{"formula": "Pd4Zr3 (10-11) surface", "sg": "R-3, no. 148", "case": "outermost layer Pd, subsurface Zr2Pd", "xc": "r²SCAN", "work function [eV]": 4.15}
{"formula": "RuCo2ScC (100) surface", "sg": "P4/mmm, no. 123", "case": "outermost layer CoRuC, subsurface ScCo", "xc": "r²SCAN", "work function [eV]": 4.91}
{"formula": "Sn3IrBa (001) surface", "sg": "I4mm, no. 107", "case": "outermost layer half a layer of Ba, subsurface Sn", "xc": "r²SCAN", "work function [eV]": 2.72}
{"formula": "Pt4Sr3Si2 (001) surface", "sg": "C2/m, no. 12", "case": "outermost layer Pt, subsurface SrSi", "xc": "r²SCAN", "work function [eV]": 3.42}
{"formula": "Ir2Ni (001) surface", "sg": "Immm, no. 71", "case": "outermost layer Ir, subsurface Ir", "xc": "r²SCAN", "work function [eV]": 5.37}
{"formula": "Hf4CN3", "sg": "Pm-3m", "case": "(210) surface, ending in Hf2N2 over Hf2CN", "xc": "r²SCAN", "work function [eV]": 2.58}
{"formula": "GaMnRh2 (111) surface", "sg": "Fm-3m, no. 225", "case": "outermost layer Mn, subsurface Rh", "xc": "r²SCAN", "work function [eV]": 3.94}
{"formula": "Ru19La5P12 (10-10) surface", "sg": "P-62m, no. 189", "case": "outermost layer LaRu3P2, subsurface Ru", "xc": "r²SCAN", "work function [eV]": 3.65}
{"formula": "tungsten tetraboride (10-10) surface", "sg": "P6_3/mmc, no. 194", "case": "outermost layer WB4, subsurface WB4", "xc": "r²SCAN", "work function [eV]": 5.37}
{"formula": "TiGeSi (110) surface", "sg": "Cmcm, no. 63", "case": "outermost layer Ti, subsurface Si", "xc": "r²SCAN", "work function [eV]": 3.54}
{"formula": "Sn4Ni3 (010) surface", "sg": "C2/m, no. 12", "case": "outermost layer Sn4Ni3, subsurface Sn4Ni3", "xc": "r²SCAN", "work function [eV]": 4.56}
{"formula": "Ti2ZrN (110) surface", "sg": "Cmmm, no. 65", "case": "outermost layer half a layer of Zr, subsurface Ti", "xc": "r²SCAN", "work function [eV]": 3.59}
{"formula": "lanthanum ditelluride (001) surface", "sg": "P4/nmm, no. 129", "case": "outermost layer Te, subsurface La", "xc": "r²SCAN+rVV10", "work function [eV]": 4.80}
{"formula": "rutile niobium dioxide (100) surface", "case": "outermost layer O, subsurface Nb", "xc": "r²SCAN", "work function [eV]": 4.93}
{"formula": "La3Ge3Cl2", "sg": "C2/m", "case": "(001) surface, ending in Ge over Cl", "xc": "r²SCAN+rVV10", "work function [eV]": 3.65}
{"formula": "Pt3MoSi4 (001) surface", "sg": "Pnma, no. 62", "case": "outermost layer Si, subsurface Pt", "xc": "r²SCAN", "work function [eV]": 4.76}